According to ωB97M-V//ωB97X-D3(BJ), the gas-phase dissociative ionization e⁻ + HfCl4(OH2) → HfCl3(OH2)⁺ + Cl + 2 e⁻ (remark: not checked against measurements) has a minimum energy thermochemically required for the reaction at 0 K of 11.23 eV.
At the r2SCAN-D4//ωB97X-D3(BJ) level, the dipolar dissociation (DD) channel e⁻ + IrF(NH2) → F⁻ + [Ir(NH2)]⁺ + e⁻ (gas phase) (remark: not checked against measurements; a ground state's spin is unsure) shows a minimum energy thermochemically required for the reaction at 0 K of 9.69 eV.
According to r2SCAN-D4//ωB97X-D3(BJ), the gas-phase dissociative electron attachment e⁻ + Zr(NH2)2(NMe2) → Zr(NH2)2⁻ + NMe2 (remark: not checked against measurements) has a minimum energy thermochemically required for the reaction at 0 K of 3.48 eV.
At the r2SCAN-D4//ωB97X-D3(BJ) level, the gas-phase dissociative ionization e⁻ + ZnEt(OSiH3) → ZnEt + SiH3O⁺ (rearranged) + 2 e⁻ (remark: not checked against measurements) shows a minimum energy thermochemically required for the reaction at 0 K of 10.82 eV.
At the r2SCAN-D4//ωB97X-D3(BJ) level, the gas-phase dissociative electron attachment e⁻ + TaF4(NHtBu) → TaF4 + NHtBu⁻ (remark: not checked against measurements) shows a minimum energy thermochemically required for the reaction at 0 K of 3.28 eV.
According to ωB97M-V//ωB97X-D3(BJ), the dipolar dissociation (DD) channel e⁻ + TaO(NH2)3 → O⁻ + [Ta(NH2)3]⁺ + e⁻ (gas phase) (remark: not checked against measurements) has a minimum energy thermochemically required for the reaction at 0 K of 12.46 eV.
According to ωB97M-V//ωB97X-D3(BJ), the reaction FeBr(CO)4(g) + e⁻ → FeBr(CO)3(g) + CO⁺(g) + 2e⁻ (remark: not checked against measurements; a ground state's spin is unsure) has a minimum energy thermochemically required for the reaction at 0 K of 15.11 eV.
At the r2SCAN-D4//ωB97X-D3(BJ) level, the gas-phase ion-pair formation e⁻ + 1,4-C6H4F2 → C6H3F2⁺ (SMILES Fc1[c]cc(F)cc1) + H⁻ + e⁻ (parent molecule: 1,4-difluorobenzene) (remark: not checked against measurements) shows a minimum energy thermochemically required for the reaction at 0 K of 12.99 eV.
At the B2GP-PLYP-D3(BJ)//ωB97X-D3(BJ) level, the gas-phase dissociative ionization e⁻ + triaz → (CH3)2CHNN + NiPr⁺ (rearranged) + 2 e⁻ (parent molecule: the neutral radical of the 1,3-diisopropyltriazenido ligand) (remark: not checked against measurements) shows a minimum energy thermochemically required for the reaction at 0 K of 7.92 eV.
At the B2GP-PLYP-D3(BJ)//ωB97X-D3(BJ) level, the gas-phase dissociative ionization e⁻ + GeMe3(StBu) → GeMe2(StBu) + CH3⁺ + 2 e⁻ (remark: not checked against measurements) shows a minimum energy thermochemically required for the reaction at 0 K of 13.02 eV.
At the r2SCAN-D4//ωB97X-D3(BJ) level, the gas-phase ion-pair formation e⁻ + BH(OMe)2 → B(OMe)2⁺ + H⁻ + e⁻ (remark: not checked against measurements) shows a minimum energy thermochemically required for the reaction at 0 K of 9.84 eV.
At the PBE0-D3(BJ)//ωB97X-D3(BJ) level, the gas-phase dissociative electron attachment e⁻ + TaCl4(OEt) → TaCl3(OEt) + Cl⁻ (remark: not checked against measurements) shows a minimum energy thermochemically required for the reaction at 0 K of 0.38 eV.
At the ωB97M-V//ωB97X-D3(BJ) level, the gas-phase ion-pair formation e⁻ + SiH3(dmp) → SiH3⁻ + dmp⁺ (rearranged) + e⁻ (dmp: 3-dimethylaminopropyl) (remark: not checked against measurements) shows a minimum energy thermochemically required for the reaction at 0 K of 7.21 eV.
According to r2SCAN-D4//ωB97X-D3(BJ), the gas-phase dissociative ionization e⁻ + ZnEt(CF3) → Zn(CF3)⁺ + C2H5 + 2 e⁻ (remark: not checked against measurements) has a minimum energy thermochemically required for the reaction at 0 K of 10.89 eV.
According to PBE0-D3(BJ)//ωB97X-D3(BJ), the gas-phase dissociative electron attachment e⁻ + SOF3 → SOF2 + F⁻ (remark: not checked against measurements) has a minimum energy thermochemically required for the reaction at 0 K of -2.13 eV.
According to B2GP-PLYP-D3(BJ)//ωB97X-D3(BJ), the gas-phase DI channel e⁻ + GaH(AsH3) → 2e⁻ + Ga(AsH3)⁺ + H (remark: not checked against measurements) has a minimum energy thermochemically required for the reaction at 0 K of 8.07 eV.
At the ωB97M-V//ωB97X-D3(BJ) level, the gas-phase electron-impact dissociative ionization PH2(CF3) + e⁻ → H⁺ + PH(CF3) + 2e⁻ (remark: not checked against measurements) shows a minimum energy thermochemically required for the reaction at 0 K of 16.98 eV.
At the B2GP-PLYP-D3(BJ)//ωB97X-D3(BJ) level, the gas-phase electron-impact dissociative ionization W(PF3) + e⁻ → PF3⁺ + W + 2e⁻ (remark: not checked against measurements; includes a large, rough spin-orbit shift; a ground state's spin is unsure) shows a minimum energy thermochemically required for the reaction at 0 K of 12.41 eV.
According to ωB97M-V//ωB97X-D3(BJ), the gas-phase electron-impact dissociative ionization SiH2(CF3) + e⁻ → H⁺ + SiH(CF3) + 2e⁻ (remark: not checked against measurements) has a minimum energy thermochemically required for the reaction at 0 K of 16.15 eV.
According to ωB97M-V//ωB97X-D3(BJ), NCO⁻ formation from Sc(NCO)3 by gas-phase DEA with loss of neutral Sc(NCO)2 (remark: not checked against measurements) has a minimum energy thermochemically required for the reaction at 0 K of 1.70 eV.
According to PBE0-D3(BJ)//ωB97X-D3(BJ), the gas-phase dissociative ionization e⁻ + GeCl2(NEt2) → GeCl(NEt2)⁺ + Cl + 2 e⁻ (remark: not checked against measurements) has a minimum energy thermochemically required for the reaction at 0 K of 10.10 eV.
According to r2SCAN-D4//ωB97X-D3(BJ), the gas-phase dissociative ionization e⁻ + ZrCl3(OiPr) → ZrCl3 + OiPr⁺ (rearranged) + 2 e⁻ (remark: not checked against measurements) has a minimum energy thermochemically required for the reaction at 0 K of 10.63 eV.
At the PBE0-D3(BJ)//ωB97X-D3(BJ) level, the gas-phase dissociative ionization e⁻ + GaH3(PMe3) → GaH2(PMe3) + H⁺ + 2 e⁻ (remark: not checked against measurements) shows a minimum energy thermochemically required for the reaction at 0 K of 16.94 eV.
According to r2SCAN-D4//ωB97X-D3(BJ), the gas-phase DEA reaction VO(NH2) + e⁻ → V(NH2) + O⁻ (remark: not checked against measurements) has a minimum energy thermochemically required for the reaction at 0 K of 4.85 eV.
At the ωB97M-V//ωB97X-D3(BJ) level, the gas-phase ion-pair formation e⁻ + Sn(tBu)(NMe2)2 → Sn(tBu)(NMe2)⁺ + NMe2⁻ + e⁻ (remark: not checked against measurements) shows a minimum energy thermochemically required for the reaction at 0 K of 7.73 eV.
At the PBE0-D3(BJ)//ωB97X-D3(BJ) level, the gas-phase dissociative electron attachment e⁻ + FeCpEt(CO) → FeCp(CO)⁻ + C2H5 (remark: not checked against measurements; a ground state's spin is unsure) shows a minimum energy thermochemically required for the reaction at 0 K of 0.88 eV.
At the PBE0-D3(BJ)//ωB97X-D3(BJ) level, the gas-phase DI channel e⁻ + Ta(SiH3)Cl4 → 2e⁻ + Ta(SiH3)Cl3⁺ + Cl (remark: not checked against measurements) shows a minimum energy thermochemically required for the reaction at 0 K of 10.99 eV.
According to B2GP-PLYP-D3(BJ)//ωB97X-D3(BJ), the gas-phase dissociative electron attachment e⁻ + BCpCl2 → BCl2⁻ + Cp (remark: not checked against measurements) has a minimum energy thermochemically required for the reaction at 0 K of 2.42 eV.
At the ωB97M-V//ωB97X-D3(BJ) level, the gas-phase dissociative electron attachment e⁻ + SnMe(NMe2)2 → Sn(NMe2)2 + CH3⁻ (remark: not checked against measurements) shows a minimum energy thermochemically required for the reaction at 0 K of 0.90 eV.
At the ωB97M-V//ωB97X-D3(BJ) level, the gas-phase DI channel e⁻ + MgCl(OH) → 2e⁻ + Mg(OH)⁺ + Cl (remark: not checked against measurements) shows a minimum energy thermochemically required for the reaction at 0 K of 12.20 eV.
According to r2SCAN-D4//ωB97X-D3(BJ), the reaction RuBr2(CO)(g) + e⁻ → RuBr2⁺(g) + CO(g) + 2e⁻ (remark: not checked against measurements; a ground state's spin is unsure) has a minimum energy thermochemically required for the reaction at 0 K of 10.83 eV.
According to PBE0-D3(BJ)//ωB97X-D3(BJ), the gas-phase ion-pair formation e⁻ + HfCl2(NMe2)2 → HfCl(NMe2)2⁺ + Cl⁻ + e⁻ (remark: not checked against measurements) has a minimum energy thermochemically required for the reaction at 0 K of 7.86 eV.